C₁₂H₈Cl₂N₂Pb (No. 15)
functional: r2SCAN+rVV10
elastic modulus c46: -0.7 GPa

Ba₂Sn₃Sb₆ (No. 62)
functional: r2SCAN+rVV10
elastic modulus c11: 66.4 GPa
elastic modulus c12: 24.1 GPa
elastic modulus c13: 15.8 GPa
elastic modulus c22: 77.9 GPa
elastic modulus c23: 23.5 GPa
elastic modulus c33: 44.0 GPa

double perovskite Sr₂GdRuO₆
functional: r2SCAN
elastic modulus c11: 223 GPa
elastic modulus c12: 129 GPa
elastic modulus c13: 91.1 GPa
elastic modulus c22: 225 GPa
elastic modulus c23: 80.4 GPa
elastic modulus c33: 268 GPa

VMo₄ (No. 12)
functional: r2SCAN
elastic modulus c44: 126 GPa
elastic modulus c55: 140 GPa
elastic modulus c66: 121 GPa
elastic modulus c15: 18.6 GPa
elastic modulus c25: -32.7 GPa
elastic modulus c35: 13.1 GPa

TlThF5 (P21/c)
functional: r2SCAN
elastic modulus c44: 24.7 GPa
elastic modulus c55: 31.3 GPa
elastic modulus c66: 12.1 GPa
elastic modulus c15: -12.1 GPa
elastic modulus c25: -4.6 GPa
elastic modulus c35: -22.2 GPa

Cu4Au3Ge (P4/mmm)
functional: r2SCAN
remark: elastically unstable
elastic modulus c11: 139 GPa
elastic modulus c12: 146 GPa
elastic modulus c13: 138 GPa
elastic modulus c33: 188 GPa
elastic modulus c44: 53.3 GPa
elastic modulus c66: 61.7 GPa

YSc₅Al₃ (No. 193)
functional: r2SCAN
elastic modulus c11: 141 GPa
elastic modulus c12: 54.6 GPa
elastic modulus c13: 26.3 GPa
elastic modulus c33: 128 GPa
elastic modulus c44: 52.1 GPa

Ni2AgAl3 (P4/mmm)
functional: r2SCAN
elastic modulus c11: 217 GPa
elastic modulus c12: 105 GPa
elastic modulus c13: 126 GPa
elastic modulus c33: 155 GPa
elastic modulus c44: 88.4 GPa
elastic modulus c66: 98.8 GPa

La₃SnO (No. 12)
functional: r2SCAN+rVV10
elastic modulus c46: -10.3 GPa

Co4CuAl5 (P4/mmm)
functional: r2SCAN
elastic modulus c11: 284 GPa
elastic modulus c12: 111 GPa
elastic modulus c13: 121 GPa
elastic modulus c33: 247 GPa
elastic modulus c44: 148 GPa
elastic modulus c66: 144 GPa

Ba₂(Se₂O₅)(SeO₃) (No. 2)
functional: r2SCAN
elastic modulus c44: 11.7 GPa
elastic modulus c55: 22.2 GPa
elastic modulus c66: 7.4 GPa
elastic modulus c14: 0.6 GPa
elastic modulus c15: -5.2 GPa
elastic modulus c16: -2.2 GPa

La₃Te₄Br (No. 62)
functional: r2SCAN+rVV10
elastic modulus c44: 28.1 GPa
elastic modulus c55: 29.1 GPa
elastic modulus c66: 34.1 GPa

Hf₄ZnAl (No. 12)
functional: r2SCAN
elastic modulus c11: 176 GPa
elastic modulus c12: 98.0 GPa
elastic modulus c13: 77.1 GPa
elastic modulus c22: 179 GPa
elastic modulus c23: 72.1 GPa
elastic modulus c33: 205 GPa

Rb₂Se₂O₇ (No. 15)
functional: r2SCAN
elastic modulus c44: 8.4 GPa
elastic modulus c55: 9.8 GPa
elastic modulus c66: 7.2 GPa
elastic modulus c15: -4.5 GPa
elastic modulus c25: -4.8 GPa
elastic modulus c35: 0.3 GPa

CoPO₃F·3H₂O (No. 2)
functional: r2SCAN+U+rVV10
elastic modulus c11: 84.9 GPa
elastic modulus c12: 30.9 GPa
elastic modulus c13: 32.3 GPa
elastic modulus c22: 78.7 GPa
elastic modulus c23: 26.8 GPa
elastic modulus c33: 81.8 GPa

Sr₂MgSn₂ (No. 12)
functional: r2SCAN
elastic modulus c11: 54.7 GPa
elastic modulus c12: 26.3 GPa
elastic modulus c13: 20.5 GPa
elastic modulus c22: 78.9 GPa
elastic modulus c23: 14.4 GPa
elastic modulus c33: 81.6 GPa